Calculated properties

[PBEsol] anti-CdCl2-type Cs2O, point defect Li(i)^{0}, 36-atom supercell (remark: doubtful): net spin moment of the cell = 0.000 μB, largest spin moment on one atom = 0.000 μB
[vdW-DF-cx] LaMnO3 in Pnma, point defect Cd(Mn), 1/8 substitution: net spin moment of the cell = 27 μB, largest spin moment on one atom = 3.785 μB
[r2SCAN] MgGeO3 ilmenite, point defect Ni(Mg), 1/8 substitution: net spin moment of the cell = 1.999 μB, largest spin moment on one atom = 1.672 μB, median energy of the optical transitions = 11.55 eV
[LDA] SrAuBi in P6_3mc, point defect V(Bi)^{0}, 24-atom supercell (remark: doubtful): net spin moment of the cell = 0.084 μB, largest spin moment on one atom = 0.004 μB
[PBEsol] Rb2OsF2Cl4 in C2/m, point defect F(i)^{0}, 36-atom supercell: net spin moment of the cell = 9 μB, largest spin moment on one atom = 1.169 μB
[r2SCAN] BaSc2ZrO6 in Pmn21, Y substituting for Ba, 1 in 4: net spin moment of the cell = 1 μB, largest spin moment on one atom = 0.246 μB
[optB88-vdW] ordered In0.5Ga0.5F3 in R-3, point defect Si(In), 1/4 substitution (remark: doubtful): net spin moment of the cell = 0.000 μB, largest spin moment on one atom = 0.000 μB
[mBEEF] Bi2STeCl2 in P3m1, O substituting for Cl (site 1 of 2), 1 in 8 (remark: doubtful: the moment doesn't fit the electron count, so bands are partly filled on this k-mesh): net spin moment of the cell = 0.779 μB, largest spin moment on one atom = 0.323 μB
[r2SCAN] V4PS8 in F-43m, point defect In(V), 1/8 substitution (remark: doubtful): net spin moment of the cell = 7.017 μB
[TASK] MoSeTe in P-3m1, neutral Se vacancy (site 2 of 2), 36-atom cell (remark: doubtful): net spin moment of the cell = 0.125 μB, largest spin moment on one atom = 0.032 μB
[PBEsol] YCu2BiO2Se2 in P4mm, point defect P(Se) (site 1 of 2), 1/8 substitution (remark: doubtful): net spin moment of the cell = 0.332 μB, largest spin moment on one atom = 0.057 μB
[mBJ] wurtzite GaP in P63mc, Co substituting for Ga, 1 in 18: net spin moment of the cell = 2 μB, largest spin moment on one atom = 1.999 μB
[PBEsol] K2SCl6 in C2/m, point defect Bi(S), 1/4 substitution: net spin moment of the cell = 0.975 μB, largest spin moment on one atom = 0.132 μB
[r2SCAN] Y6ScAlN8 in R-3m, point defect V(Y)^{0} (site 1 of 3), 48-atom supercell (remark: doubtful: the moment doesn't fit the electron count, so bands are partly filled on this k-mesh): net spin moment of the cell = 2.261 μB, largest spin moment on one atom = 0.365 μB
[LDA] Mg2Zn4SSe5 in P3m1, point defect Al(Zn) (site 4 of 4), 25% Al substitution (remark: doubtful): net spin moment of the cell = 0.105 μB, largest spin moment on one atom = 0.024 μB
[r2SCAN] ZrSnS4 in P21, V substituting for Zr, 1 in 4: net spin moment of the cell = 1 μB, largest spin moment on one atom = 1.080 μB
[r2SCAN] In2Al2N3P in Pm, point defect V(In)^{0} (next to 2 N and 2 P), -2.4% biaxial strain in the (001) plane of the ordered structure, 32-atom supercell: net spin moment of the cell = 1 μB, largest spin moment on one atom = 0.464 μB
[r2SCAN] cubic ZnO2, point defect As(Zn), 1/16 substitution: net spin moment of the cell = 1 μB, largest spin moment on one atom = 0.058 μB
[r2SCAN+rVV10] NiC2N2S2 in C2/m, point defect Ga(Ni), 1/4 substitution: net spin moment of the cell = 5 μB, largest spin moment on one atom = 1.328 μB
[LDA] Sn2As2Te5 in P-3m1, point defect Cl(Te) (next to 3 As and 3 Sn), 1/20 substitution (remark: doubtful): net spin moment of the cell = 0.163 μB, largest spin moment on one atom = 0.008 μB
[r2SCAN+rVV10] MgZrRhIn in F-43m, point defect Mg(Zr)^{0}, 32-atom supercell (remark: doubtful: the moment doesn't fit the electron count, so bands are partly filled on this k-mesh): net spin moment of the cell = 1.707 μB, largest spin moment on one atom = 0.104 μB
[PBEsol] PtGeS2Se in C2/m, point defect P(S) (2-fold site), 8.33% P substitution: net spin moment of the cell = 0.977 μB, largest spin moment on one atom = 0.706 μB
[PBEsol] double perovskite Ba2HoTaO6, vanadium atom occupying a Ta lattice site, 1/4 substitution: net spin moment of the cell = 16 μB, largest spin moment on one atom = 3.855 μB
[r2SCAN] LaMnF5 in C2/c, Cr substituting for Mn, 1 in 4 (remark: not the ground state): net spin moment of the cell = 19 μB, largest spin moment on one atom = 4.366 μB
[LDA+U] ScVO4 in C2/c, point defect In(V), 1/4 substitution: net spin moment of the cell = 1.999 μB, largest spin moment on one atom = 0.495 μB
[PBEsol] ZrGeO4 in I41/a, Fe substituting for Ge, 1 in 8: net spin moment of the cell = 4 μB, largest spin moment on one atom = 2.895 μB
[LDA] Cs2PtCl2Br2 in Pmm2, point defect Te(Br), 1/8 substitution: net spin moment of the cell = 1 μB, largest spin moment on one atom = 0.275 μB
[r2SCAN+D3(BJ)-ATM] SnTaO3 in C2, Ga substituting for Sn (site 2 of 2), 1 in 6 (remark: doubtful: the moment doesn't fit the electron count, so bands are partly filled on this k-mesh): net spin moment of the cell = 0.778 μB, largest spin moment on one atom = 0.034 μB
[PBEsol] RaSr3S4 in Cmmm, point defect Na(Sr) (site 1 of 2), 1/12 substitution (remark: doubtful: the moment doesn't fit the electron count, so bands are partly filled on this k-mesh): net spin moment of the cell = 0.667 μB, largest spin moment on one atom = 0.110 μB
[LDA] LiLuNiGe in F-43m, point defect Mg(Li), 1/8 substitution (remark: doubtful): net spin moment of the cell = 0.000 μB, largest spin moment on one atom = 0.000 μB
[PBEsol] Fr4ZnP2 in R-3m, point defect V(Zn)^{0}, 28-atom supercell (remark: doubtful: the moment doesn't fit the electron count, so bands are partly filled on this k-mesh): net spin moment of the cell = 1.457 μB, largest spin moment on one atom = 0.503 μB
[PBEsol] ordered AlP0.75As0.25 in Amm2, point defect V(As)^{0}, 32-atom supercell (remark: doubtful: the moment doesn't fit the electron count, so bands are partly filled on this k-mesh): net spin moment of the cell = 0.556 μB, largest spin moment on one atom = 0.037 μB